Calculations on Al3GaC2O2 (No. 42) (+1.6% strain along [010], no Poisson relaxation) with DFT (r2SCAN) yield an elastic strain energy of 2.604 meV/atom and a σ (uniaxial, tension positive) of 4.476 GPa.